First-principles data

compound & space group & system & method & result \\
\hline
InNi2Zn & Fm-3m & - & r2SCAN & calculated band gap E_g 0.0 eV \\
Mg3Zn8In & P3m1 & - & r2SCAN & mean Bader charge on magnesium atoms 1.56 e; mean Bader charge on zinc atoms -0.57 e; mean Bader charge on indium atoms -0.11 e \\
CuMn5Cl12 & C2/m & - & r2SCAN+U+rVV10 & magnetic moment 1.3 μ_B/atom \\
CHoRu2Si & Cmcm & Ru-99 Moessbauer spectrometry & r2SCAN & δ_IS (Ru, rel. to Ru metal) -0.11 mm/s; Ru quadrupole coupling constant -0.65 mm/s; Ru-site V_zz -8.44 ×10²¹ V/m²; η of the EFG at Ru 0.49 \\
Pb2STe & R-3m & - & r2SCAN+rVV10 & volume 30 A^3/atom \\
Au5Mg6Ni & Cmmm & - & r2SCAN & optical dielectric constant (real part, 633 nm) -24; imaginary permittivity ε″ at 633 nm 20 \\
Cr2K2S6U & C2/m & - & r2SCAN & modulus of rigidity (G) 23.1 GPa; modulus of elasticity in tension 58.7 GPa; Poisson's ratio (μ) 0.27; mass density 3.86 g cm⁻³; hydrostatic bulk modulus 42.2 GPa; universal anisotropy index A^U 1.0 \\
MgNa2O2 & P2_1/c & - & r2SCAN & energy separation between the two highest valence bands 0.00 eV \\